Computed values

1. chalcopyrite LiInSe2 (space group I-42d): r2SCAN+rVV10 mean net atomic charge of Li from Bader analysis 0.88 e, mean net atomic charge of In from Bader analysis 1.16 e, mean net atomic charge of Se from Bader analysis -1.02 e
2. La$_{2}$IrS (lanthanum iridium sulfide) (space group No. 166): r2SCAN+rVV10 mean net atomic charge of La from Bader analysis 1.58 e, mean net atomic charge of Ir from Bader analysis -1.75 e, mean net atomic charge of S from Bader analysis -1.40 e
3. NiIn2S4 (space group Imma): r2SCAN meta-GGA mean net atomic charge of Ni from Bader analysis 0.91 e, mean net atomic charge of In from Bader analysis 1.40 e, mean net atomic charge of S from Bader analysis -0.93 e
4. intermetallic Mg$_{3}$Ag$_{4}$In$_{2}$Ga$_{2}$ (space group No. 164): r2SCAN meta-GGA mean net atomic charge of Mg from Bader analysis 1.56 e, mean net atomic charge of Ag from Bader analysis -1.00 e, mean net atomic charge of In from Bader analysis 0.17 e, mean net atomic charge of Ga from Bader analysis -0.52 e
5. calcium pyrovanadate (Ca$_{2}$V$_{2}$O$_{7}$) (space group No. 12): r2SCAN meta-GGA mean net atomic charge of Ca from Bader analysis 1.65 e, mean net atomic charge of V from Bader analysis 2.29 e, mean net atomic charge of O from Bader analysis -1.13 e
6. C$_{16}$H$_{14}$Cl$_{3}$N$_{3}$O (space group No. 2): r2SCAN+rVV10 mean net atomic charge of C from Bader analysis 0.14 e, mean net atomic charge of H from Bader analysis 0.23 e, mean net atomic charge of O from Bader analysis -1.26 e, mean net atomic charge of N from Bader analysis -1.01 e, mean net atomic charge of Cl from Bader analysis -0.42 e
7. FeGeS (space group No. 14): r2SCAN meta-GGA mean net atomic charge of Fe from Bader analysis 0.36 e, mean net atomic charge of Ge from Bader analysis 0.39 e, mean net atomic charge of S from Bader analysis -0.75 e
8. As$_{3}$BiSb$_{2}$Y$_{6}$ (space group No. 12): r2SCAN+rVV10 mean net atomic charge of Y from Bader analysis 1.77 e, mean net atomic charge of Bi from Bader analysis -1.61 e, mean net atomic charge of Sb from Bader analysis -1.71 e, mean net atomic charge of As from Bader analysis -1.86 e
9. MgSnBr$_{4}$ (magnesium tin bromide) (space group No. 10): r2SCAN+rVV10 mean net atomic charge of Mg from Bader analysis 1.72 e, mean net atomic charge of Sn from Bader analysis 1.17 e, mean net atomic charge of Br from Bader analysis -0.72 e
10. Ag5CuSe4 (space group Immm): r2SCAN meta-GGA mean net atomic charge of Ag from Bader analysis 0.32 e, mean net atomic charge of Cu from Bader analysis 0.56 e, mean net atomic charge of Se from Bader analysis -0.54 e
11. C$_{26}$H$_{20}$N$_{2}$O$_{4}$S$_{4}$ (space group No. 2): r2SCAN+rVV10 mean net atomic charge of C from Bader analysis 0.20 e, mean net atomic charge of H from Bader analysis 0.05 e, mean net atomic charge of O from Bader analysis -1.21 e, mean net atomic charge of N from Bader analysis -1.26 e, mean net atomic charge of S from Bader analysis 0.29 e
12. intermetallic LaPtCu$_{4}$ (space group No. 216): r2SCAN meta-GGA mean net atomic charge of La from Bader analysis 1.43 e, mean net atomic charge of Pt from Bader analysis -0.98 e, mean net atomic charge of Cu from Bader analysis -0.11 e
13. intermetallic ScRh$_{5}$ (space group No. 65): r2SCAN meta-GGA mean net atomic charge of Sc from Bader analysis 1.60 e, mean net atomic charge of Rh from Bader analysis -0.32 e
14. CsYCoS$_{3}$ (cesium yttrium cobalt sulfide) (space group No. 63): r2SCAN+rVV10 mean net atomic charge of Cs from Bader analysis 0.82 e, mean net atomic charge of Y from Bader analysis 2.01 e, mean net atomic charge of Co from Bader analysis 0.83 e, mean net atomic charge of S from Bader analysis -1.22 e
15. C$_{10}$H$_{30}$N$_{4}$NiO$_{6}$ (space group No. 2): r2SCAN+rVV10 mean net atomic charge of N from Bader analysis -1.13 e, mean net atomic charge of H from Bader analysis 0.21 e, mean net atomic charge of Ni from Bader analysis 1.24 e, mean net atomic charge of C from Bader analysis 0.47 e, mean net atomic charge of O from Bader analysis -1.28 e
16. C$_{10}$H$_{28}$N$_{32}$O$_{8}$ (space group No. 2): r2SCAN+rVV10 mean net atomic charge of C from Bader analysis 1.42 e, mean net atomic charge of H from Bader analysis 0.53 e, mean net atomic charge of O from Bader analysis -0.91 e, mean net atomic charge of N from Bader analysis -0.68 e
17. metanatrolite (Al$_{2}$Na$_{2}$O$_{10}$Si$_{3}$) (space group No. 5): r2SCAN meta-GGA mean net atomic charge of Na from Bader analysis 0.91 e, mean net atomic charge of Al from Bader analysis 2.58 e, mean net atomic charge of Si from Bader analysis 3.33 e, mean net atomic charge of O from Bader analysis -1.70 e
18. CaO$_{4}$SiZn (space group No. 63): r2SCAN meta-GGA mean net atomic charge of Ca from Bader analysis 1.62 e, mean net atomic charge of Zn from Bader analysis 1.32 e, mean net atomic charge of Si from Bader analysis 3.30 e, mean net atomic charge of O from Bader analysis -1.56 e
19. C17H21NO (space group P-1): r2SCAN+rVV10 mean net atomic charge of C from Bader analysis 0.11 e, mean net atomic charge of H from Bader analysis 0.03 e, mean net atomic charge of O from Bader analysis -1.24 e, mean net atomic charge of N from Bader analysis -1.29 e
20. C6H6Cl3N3O2 (space group P21/c): r2SCAN+rVV10 mean net atomic charge of C from Bader analysis 0.84 e, mean net atomic charge of H from Bader analysis 0.33 e, mean net atomic charge of O from Bader analysis -1.26 e, mean net atomic charge of N from Bader analysis -1.32 e, mean net atomic charge of Cl from Bader analysis -0.18 e
21. BaPbOS (space group Pca21): r2SCAN+rVV10 mean net atomic charge of Ba from Bader analysis 1.52 e, mean net atomic charge of Pb from Bader analysis 0.96 e, mean net atomic charge of O from Bader analysis -1.32 e, mean net atomic charge of S from Bader analysis -1.16 e
22. AgBiCl$_{4}$ (silver bismuth chloride) (space group No. 15): r2SCAN+rVV10 mean net atomic charge of Ag from Bader analysis 0.62 e, mean net atomic charge of Bi from Bader analysis 1.73 e, mean net atomic charge of Cl from Bader analysis -0.59 e
23. AgMo$_{3}$O$_{16}$P$_{3}$ (space group No. 2): r2SCAN+U mean net atomic charge of Ag from Bader analysis 0.80 e, mean net atomic charge of Mo from Bader analysis 2.75 e, mean net atomic charge of P from Bader analysis 3.90 e, mean net atomic charge of O from Bader analysis -1.30 e
24. intermetallic Pt$_{2}$CuSn$_{4}$ (space group No. 166): r2SCAN meta-GGA mean net atomic charge of Pt from Bader analysis -1.25 e, mean net atomic charge of Cu from Bader analysis -0.03 e, mean net atomic charge of Sn from Bader analysis 0.63 e
25. AgC$_{2}$LaO$_{6}$ (space group No. 15): r2SCAN meta-GGA mean net atomic charge of Ag from Bader analysis 0.71 e, mean net atomic charge of La from Bader analysis 2.32 e, mean net atomic charge of C from Bader analysis 2.37 e, mean net atomic charge of O from Bader analysis -1.29 e
26. La$_{6}$Sn$_{2}$BiSe$_{3}$ (lanthanum tin bismuth selenide) (space group No. 12): r2SCAN+rVV10 mean net atomic charge of La from Bader analysis 1.56 e, mean net atomic charge of Sn from Bader analysis -1.75 e, mean net atomic charge of Bi from Bader analysis -1.56 e, mean net atomic charge of Se from Bader analysis -1.42 e
27. intermetallic SrAg$_{9}$Zn$_{2}$ (space group No. 141): r2SCAN meta-GGA mean net atomic charge of Sr from Bader analysis 1.46 e, mean net atomic charge of Ag from Bader analysis -0.22 e, mean net atomic charge of Zn from Bader analysis 0.25 e
28. intermetallic Mg$_{4}$Rh$_{5}$Sn (space group No. 123): r2SCAN meta-GGA mean net atomic charge of Mg from Bader analysis 1.59 e, mean net atomic charge of Rh from Bader analysis -1.42 e, mean net atomic charge of Sn from Bader analysis 0.75 e
29. F$_{8}$Ge$_{2}$Si (space group No. 12): r2SCAN+rVV10 mean net atomic charge of Ge from Bader analysis 1.59 e, mean net atomic charge of Si from Bader analysis 3.42 e, mean net atomic charge of F from Bader analysis -0.83 e
30. Fe$_{2}$NbO$_{24}$P$_{6}$V$_{3}$ (space group No. 1): r2SCAN+U mean net atomic charge of Fe from Bader analysis 1.57 e, mean net atomic charge of Nb from Bader analysis 2.98 e, mean net atomic charge of V from Bader analysis 2.08 e, mean net atomic charge of P from Bader analysis 3.90 e, mean net atomic charge of O from Bader analysis -1.49 e
31. AsC$_{3}$V$_{4}$ (space group No. 194): r2SCAN meta-GGA mean net atomic charge of V from Bader analysis 1.48 e, mean net atomic charge of C from Bader analysis -1.67 e, mean net atomic charge of As from Bader analysis -0.90 e
32. Gd$_{2}$HfO$_{5}$ (gadolinium hafnium oxide) (space group No. 62): r2SCAN meta-GGA mean net atomic charge of Gd from Bader analysis 2.18 e, mean net atomic charge of Hf from Bader analysis 2.60 e, mean net atomic charge of O from Bader analysis -1.39 e